Computed values

reaction Al(N(CH3)2)3* → Al(N(CH3)2)2* + N(CH3)2* on Al/Ni-terminated NiAl(110) precovered with 2.4 dmap per nm², 1.64 nm² cell, dmap: 1-dimethylamino-2-propoxide by r²SCAN+rVV10//rev-vdW-DF2 (remark: the same calculation in rev-vdW-DF2 missed its lab check on clean surfaces' barriers; the layer has a lower arrangement that the search missed; the surface itself rearranges; the layer rearranges into a higher form than its reference, and a lower one may exist) => energy of the transition state less that on the clean surface, both relative to the gas 2.08 eV
the reaction Al(CH3)3* → Al(CH3)2* + CH3* on Al-terminated RuAl(100) precovered with 2.5 Me-amd per nm², 1.61 nm² cell, Me-amd: N,N'-dimethylacetamidinate by rev-vdW-DF2 (remark: this method missed its lab check on clean surfaces' barriers; the layer rearranges into a higher form than its reference, and a lower one may exist; the clean surface's cell may differ in width) => energy of the transition state less that on the clean surface, both relative to the gas 0.49 eV
SiH₃CH₃* → CH₃* + SiH₃* on Co/Si-terminated CoSi(100) with 13.7 Si/nm² preadsorbed, surface cell area 1.17 nm² by optB88-vdW//rev-vdW-DF2 (remark: the same calculation in rev-vdW-DF2 missed its lab check on clean surfaces' barriers; the clean surface was searched harder than the layer; it binds differently on the clean surface; the clean surface's value is doubtful) => energy of the transition state less that on the clean surface, both relative to the gas 1.70 eV
Ni(CH₂CHCH₂)₂* → Ni(CH₂CHCH₂)* + CH₂CHCH₂* on the Ni/Si-terminated NiSi(111) surface with 7.8 preadsorbed Ni atoms/nm², surface cell area 1.16 nm² by optB88-vdW//rev-vdW-DF2 (remark: the same calculation in rev-vdW-DF2 missed its lab check on clean surfaces' barriers; the barrier may be far too high, as the path may not begin at the reactant's lowest pose; it binds differently on the clean surface) => energy of the transition state less that on the clean surface, both relative to the gas -0.81 eV
the reaction CF3CHO* → CF3CO* + H* on Ir(111) precovered with 3.9 N per nm², 1.03 nm² cell by r²SCAN+rVV10//rev-vdW-DF2 (remark: the same calculation in rev-vdW-DF2 missed its lab check on clean surfaces' barriers; the clean surface's value is doubtful) => energy of the transition state less that on the clean surface, both relative to the gas 0.29 eV
the reaction NiCp(NO)* → Ni(cyclo[CCHCHCHCH])(NO)* + H* on Ni-terminated δ-Ni2Si(100) (axes b < a < c) precovered with 5.7 CH3 per nm², 1.05 nm² cell by r²SCAN+rVV10//rev-vdW-DF2 (remark: the same calculation in rev-vdW-DF2 missed its lab check on clean surfaces' barriers; the layer rearranges into a higher form than its reference, and a lower one may exist; it binds differently on the clean surface) => energy of the transition state less that on the clean surface, both relative to the gas 1.92 eV
reaction CH3* → CH2* + H* on Si-terminated C54-TiSi2(111) precovered with 10.3 CH3 per nm², surface cell area 1.36 nm² by optB88-vdW//rev-vdW-DF2 (remark: the same calculation in rev-vdW-DF2 missed its lab check on clean surfaces' barriers; the layer has a lower arrangement that the search missed; the surface itself rearranges; counts from the reactant's rearranged layer; may include a further rebuilding of the surface) => energy of the transition state less that on the clean surface, both relative to the gas 0.83 eV
bond-breaking step MoOF₄* → MoOF₃* + fluorine adatom on molybdenum (110) with a preadsorbed CO density of 10.7 nm⁻², surface cell area 1.12 nm² by r²SCAN+rVV10//rev-vdW-DF2 (remark: the same calculation in rev-vdW-DF2 missed its lab check on clean surfaces' barriers; it binds differently on the clean surface) => energy of the transition state less that on the clean surface, both relative to the gas 3.03 eV